crystal  system  method  remark  ¹⁷O QCC (C_Q) [MHz]
am-InGaZnO₄  O atom (bonded to 2 In and 2 Ga; 3.36 Å from the defect) at an O vacancy (charge 0; the missing O was bonded to 3 In and 1 Zn; nearest metals Zn at 1.6 Å, In at 2.0 Å, In at 2.3 Å, In at 2.5 Å and Zn at 3.0 Å)  LAK on r2SCAN geometries  such values missed their lab check; a learned potential made the glass  2.62